Computed values

crystal; space group; system; method; result
BaAl2Si2(001); Pnma; Ba-terminated, with Si beneath; r2SCAN; outer atoms move out from slab middle (Ba) -0.07 Å
Na2Pd(NO3)4(100); P21/c; O-terminated, with O and N beneath; r2SCAN; outer atoms move out from slab middle (O) 0.02 Å
Sc2V4O9(001); P2/c; V-terminated, with 3 O and Sc beneath; r2SCAN+U; outer atoms move out from slab middle (V) -0.55 Å
Mn3Sb4(N2H4)2(OH)2S8; P-1; (100) surface, ending in SbH2S over H; r2SCAN+rVV10; "outer atoms move out from slab middle (Sb) 0.03 Å; outer atoms move out from slab middle (S) -0.05 Å"
lisiguangite (BiCuPtS3); -; (010) facet, BiCuPtS3-terminated, with BiCuPtS3 beneath; r2SCAN; "outer atoms move out from slab middle (Pt) -0.22 Å; outer atoms move out from slab middle (Bi) -0.23 Å; outer atoms move out from slab middle (Cu) -0.48 Å"
Rb3Au7(110); Cmmm; terminated by half a layer of RbAu, with Rb beneath; r2SCAN; "outer atoms move out from slab middle (Rb) 0.06 Å; outer atoms move out from slab middle (Au) -0.12 Å"
LaAl3O6(10-1); C2/c; Al-terminated, with 2 O beneath; r2SCAN; outer atoms move out from slab middle (Al) -0.85 Å
NdAuSb(0001); P63/mmc; terminated by half a layer of Nd, with Sb beneath; r2SCAN; outer atoms move out from slab middle (Nd) -0.46 Å
Ti3Fe2Ga3; P-62m; (10-10) surface, ending in half a plane of TiGa over Ga; r2SCAN; "outer atoms move out from slab middle (Ti) -0.25 Å; outer atoms move out from slab middle (Ga) -0.05 Å"
Y4GeO8(110); Pnma; O-terminated, with YO, O and 2 O beneath; r2SCAN; outer atoms move out from slab middle (O) -0.05 Å
glaserite-type K3YV2O8(01-12); -; O-terminated, with KO beneath; r2SCAN; outer atoms move out from slab middle (O) -0.04 Å
TbMgSn(101); I4/mmm; terminated by half a layer of Mg, with Tb beneath; r2SCAN; outer atoms move out from slab middle (Mg) -0.04 Å
Ca2GeS4(010); Pnma; terminated by half a layer of Ca, with S beneath; r2SCAN+rVV10; outer atoms move out from slab middle (Ca) -0.57 Å
PdGeSeS2(20-1); C2/m; Se-terminated, with Pd beneath; r2SCAN+rVV10; outer atoms move out from slab middle (Se) -0.02 Å
B1 CaTe(210); -; terminated by half a layer of CaTe, with CaTe beneath; r2SCAN+rVV10; "outer atoms move out from slab middle (Ca) -0.19 Å; outer atoms move out from slab middle (Te) 0.09 Å"
FeCl2·2H2O; C2/m; (010) surface, ending in 2 H over O and FeCl2; r2SCAN+U+rVV10; outer atoms move out from slab middle (H) -0.48 Å
ordered LaAu2Ge0.5Si1.5(001); P-4m2; terminated by half a layer of Au, with Si beneath; r2SCAN; outer atoms move out from slab middle (Au) -0.47 Å
YAu2GaAl; P4/nmm; (100) surface, ending in YAu2GaAl over YAu2GaAl; r2SCAN; "outer atoms move out from slab middle (Y) -0.26 Å; outer atoms move out from slab middle (Ga) 0.19 Å; outer atoms move out from slab middle (Al) -0.10 Å"
LaZn2Al2; I4/mmm; (101) surface, ending in Zn over Al; r2SCAN; outer atoms move out from slab middle (Zn) -0.03 Å
Fe3Al3Si2; P-1; (10-1) surface, ending in FeSi over Al; r2SCAN; "outer atoms move out from slab middle (Si) -0.06 Å; outer atoms move out from slab middle (Fe) -0.09 Å"
CsCl-type HoCd(111); -; terminated by half a layer of Cd, with Ho beneath; r2SCAN; outer atoms move out from slab middle (Cd) -0.28 Å
CoCO3; R-3c; (10-10) surface, ending in O over CoCO; r2SCAN+U; outer atoms move out from slab middle (O) -0.03 Å
CsCl-type SrS(211); -; SrS-terminated, with SrS beneath; r2SCAN; "outer atoms move out from slab middle (Sr) -0.19 Å; outer atoms move out from slab middle (S) -0.01 Å"
LiBeP(100); P4/nmm; LiBeP-terminated, with LiBeP beneath; r2SCAN; "outer atoms move out from slab middle (Li) -0.13 Å; outer atoms move out from slab middle (Be) -0.25 Å; outer atoms move out from slab middle (P) 0.03 Å"